Computed values

1. rhombohedral BTO (R3m), Ta interstitial (Ta_i): DFT (r2SCAN) (remark: the guest may have taken a host atom's site) dNN(Ta–O) at q = +5 1.87 angstrom, dNN(Ta–O) at q = +4 1.92 angstrom